formula, space group, case, theory, remark, result
α-cristobalite SiO2(101) with 4.9 single silanols per nm², -, "band of the antisymmetric C-H stretch of CH3 bonded to O (4 modes per cell) at the reacting site after the step O-Hf(OMe)3* + H2S → O-Hf(OMe)2(SH)* + MeOH (earlier: Hf(OMe)4 monomer binds at O-H and loses OMe as MeOH), 1.6 nm² cell", r2SCAN+rVV10, such values missed their lab check in r2SCAN+rVV10; the product may have lower forms, intensity-weighted ⟨ν̃_harm⟩ 3066 cm⁻¹; Morse-corrected vibrational frequency 2933 cm⁻¹; harmonic wavenumber after deuteration (H → D) 2274 cm⁻¹
amorphous HfO2 with 6.7 OH per nm², -, "band of the O-H stretch of OH bonded to Hf (one mode per cell) at the reacting site before the step O-H* + MoO2Cl2 → O-MoO2Cl* + HCl, 1.2 nm² cell", PBEsol, "such values missed their lab check in r2SCAN+rVV10; one small patch, and a learned potential made the glass", wave number (harmonic) 3747 cm⁻¹
β-Si3N4(0001) with 6.0 NH2 and 6.0 NH per nm², -, "band of the C-H stretch of CH bonded to two C and Ru (the lower in wavenumber of 2 such; 2 modes per cell) at the reacting site after the step Ru(chd)(CO)3 → Ru(chd)(CO)2* + CO (chd = 1,3-cyclohexadiene), 1.5 nm² cell", rev-vdW-DF2, such values missed their lab check in r2SCAN+rVV10; the product may have lower forms, intensity-weighted ⟨ν̃_harm⟩ 3024 cm⁻¹
"(111) surface of MgO, hydroxylated with 13.1 bridging OH per nm²", -, "gain peak (mostly the rock of CH3 bonded to N) in the infrared difference spectrum (after less before, reacting groups only, field normal to the surface, 20 cm-1 line width) of the step O-H* + Hf(NMe2)4 → O-Hf(NMe2)3* + HNMe2, 0.9 nm² cell", r2SCAN+rVV10, such values missed their lab check in r2SCAN+rVV10; the product may have lower forms, wave number (harmonic) 1260 cm⁻¹
cubic Y2O3, Ia-3, "fluorine-on-oxygen substitution next to a silicon-on-yttrium substitution (F(O)–Si(Y)), charge -2, C1 symmetry, local vibrational mode: the 2nd highest of 2 found about its light atoms, mainly a stretch of O-Si", HSE06 at r2SCAN's lattice, "its lab check passed, but had no case like this; the structure may be metastable in r2SCAN; may lie within the host's longitudinal optical band", wave number within the harmonic approximation 637 cm⁻¹
c-Si, -, "substitutional boron next to the iron interstitial (B(Si)–Fe(i)), charge +1, Cs but nearly C3v symmetry, local vibrational mode: the highest of 2", PBEsol at r2SCAN's lattice, -, harmonic wavenumber for a supercell of 64 lattice sites with single-k-point sampling 627 cm⁻¹
"Si0.5Ge0.5(100)-(2×1), with one H on each dimer atom", -, "band of the C-H stretch of CH2 bonded to C and N (the higher in wavenumber of 2 such; 2 modes per cell) at the reacting site after the step Si-H* + Hf(NEtMe)4 → Si-Hf(NEtMe)3* + HNEtMe, 1.2 nm² cell", PBEsol, one random arrangement of the alloy; the product may have lower forms, intensity-weighted ⟨ν̃_harm⟩ 2966 cm⁻¹
bare Rh(111), -, "band of the Mo-Cl stretch of Cl bonded to Mo (one mode per cell) at the reacting site before the step MoO2Cl* → MoO2* + Cl* (earlier: MoO2Cl2 dissociates at its bond to Cl), 1.0 nm² cell", PBEsol, such values missed their lab check in r2SCAN+rVV10, wave number (harmonic) 413 cm⁻¹
(-111)-oriented monoclinic ZrO2 with a bare surface, -, "band of the symmetric N-C stretch of CH3 bonded to N (one mode per cell) at the reacting site after the step SiMe3(NMe2) → SiMe3* + NMe2*, 1.3 nm² cell", r2SCAN+rVV10, such values missed their lab check in r2SCAN+rVV10; the product may have lower forms, wave number (harmonic) 884 cm⁻¹; harmonic wavenumber after deuteration (H → D) 793 cm⁻¹
a-InGaZnO4 terminated by OH at an areal density of 6.9 nm⁻², -, "band of the Ga-O stretch of OH bonded to Ga (one mode per cell) at the reacting site before the step O-H* + Si2Cl6 → O-Si(SiCl3)Cl2* + HCl (SiCl3 = trichlorosilyl), 1.2 nm² cell", PBEsol, "such values missed their lab check in r2SCAN+rVV10; one small patch, and a learned potential made the glass", wave number (harmonic) 669 cm⁻¹
pristine Ir(111) slab, -, "band of the bend of CH bonded to two C and Ru (mixed with the C-C stretch of CH bonded to two C and Ru; the 4th highest in wavenumber of 6 such; 2 modes per cell) at the reacting site after the step RuCp2 → Ru(C5H5)* + C5H5*, 1.0 nm² cell", PBEsol, such values missed their lab check in r2SCAN+rVV10; the product may have lower forms, intensity-weighted ⟨ν̃_harm⟩ 992 cm⁻¹
wurtzite GaN, P6_3mc, "beryllium-on-gallium substitution next to a sulfur-on-nitrogen substitution (Be(Ga)–S(N)), charge 0, Cs symmetry, local vibrational mode: the 2nd highest of 5, in a phonon gap", r2SCAN, "its lab check passed, but had no case like this", wave number within the harmonic approximation 461 cm⁻¹; mode wavenumber in the harmonic approximation (one N 1.76 Å from the defect's Be labelled as ¹⁵N rather than ¹⁴N) 457 cm⁻¹
zinc-blende AlAs, -, "beryllium-on-aluminum substitution next to an arsenic vacancy (Be(Al)–V(As)), charge +2, C3v symmetry, local vibrational mode: the 2nd highest of 2 found about its light atoms, in a phonon gap", RPBE at r2SCAN's lattice, "its lab check passed, but had no case like this", harmonic wavenumber for a supercell of 64 lattice sites with single-k-point sampling 290 cm⁻¹
OH-terminated α-Al2O3(0001) with 15.3 bridging OH nm⁻², -, "band of the Si-O stretch of O bonded to two Al and Si (mixed with the bend of OH bonded to two Al; skeletal bend at Si bonded to three C and O; one mode per cell) at the reacting site before the step O-SiMe3* + Al2Me6 → O-Al2Me5* + SiMe4 (earlier: SiMe3(NMe2) binds at O-H and loses NMe2 as HNMe2), 1.4 nm² cell", PBEsol, such values missed their lab check in r2SCAN+rVV10, wave number (harmonic) 903 cm⁻¹
pristine Mo(110) slab, -, "band of the scissor of CH2 bonded to C and Zn (one mode per cell) at the reacting site after the step ZnEt2 → ZnEt* + Et*, 1.1 nm² cell", rev-vdW-DF2, such values missed their lab check in r2SCAN+rVV10; the product may have lower forms, wave number (harmonic) 1396 cm⁻¹
hexagonal La2O3(0001) hydroxylated to 10.0 OH groups per nm², -, "band of the bend of OH bonded to two La (mixed with the bend of OH bonded to three La; the 3rd highest in wavenumber of 3 such; one mode per cell) at the reacting site before the step O-H* + HfCl4 → O-HfCl3* + HCl, 1.2 nm² cell", r2SCAN+rVV10, such values missed their lab check in r2SCAN+rVV10; one of several forms of this termination, wave number (harmonic) 465 cm⁻¹; harmonic wavenumber after deuteration (H → D) 364 cm⁻¹
"(2×2)-O/Ru(0001), 0.25 ML in hcp hollow sites", -, "band of the symmetric Ru-O stretch of O bonded to three Ru (4 modes per cell), 1.0 nm² cell", PBEsol, such values missed their lab check in r2SCAN+rVV10, intensity-weighted ⟨ν̃_harm⟩ 529 cm⁻¹
4H-SiC(0001) surface with each topmost Si atom terminated by one H, -, "band of the rock of CH3 bonded to N (mixed with the antisymmetric N-C stretch of CH3 bonded to N; the 2nd highest in wavenumber of 3 such; 4 modes per cell) at the reacting site after the step Si-H* + Hf(NMe2)4 → Si-Hf(NMe2)3* + HNMe2, 1.0 nm² cell", rev-vdW-DF2, the product may have lower forms, intensity-weighted ⟨ν̃_harm⟩ 1109 cm⁻¹
bixbyite In2O3, Ia-3, "nitrogen-on-oxygen substitution next to a titanium-on-indium substitution (N(O)–Ti(In)), charge +3, C1 symmetry, further mode above the host's phonon bands: the 2nd highest of 2, largest on an O with 4 In as neighbours", r2SCAN, -, wave number within the harmonic approximation 647 cm⁻¹
zinc-blende GaAs, F-43m, "nitrogen-on-arsenic substitution next to an oxygen-on-arsenic substitution (N(As)–O(As)), charge +1, Cs symmetry, local vibrational mode: the 5th highest of 6", r2SCAN, -, wave number within the harmonic approximation 400 cm⁻¹; harmonic wavenumber after ¹⁶O → ¹⁸O isotopic substitution of the defect's oxygen 379 cm⁻¹
"H2S/zb-ZnS(110) (one molecule per top-layer Zn, 1/3 dissociated into SH and H)", -, "band of the torsion of SH2 bonded to Zn (one mode per cell) at the reacting site before the step S-H* + HfCl4 → S-HfCl3* + HCl, 1.2 nm² cell", rev-vdW-DF2, -, wave number (harmonic) 336 cm⁻¹
2H-WSe2, P63/mmc, "Mo on W's site next to interstitial H, 2H polytype, at the measured lattice, charge 0, C2v symmetry, local vibrational mode: the 2nd highest of 3", r2SCAN, -, wave number within the harmonic approximation 1119 cm⁻¹; harmonic wavenumber for a supercell of 72 lattice sites with single-k-point sampling 1106 cm⁻¹; wavenumber ν̃ in the harmonic approximation for ²H on the defect's H site 794 cm⁻¹
zinc-blende GaP, F-43m, "silicon-on-gallium substitution next to a tellurium-on-phosphorus substitution (Si(Ga)–Te(P)), charge 0, C3v symmetry, local vibrational mode: the highest of 3, 2-fold degenerate", RPBE at r2SCAN's lattice, -, harmonic wavenumber for a supercell of 64 lattice sites with single-k-point sampling 454 cm⁻¹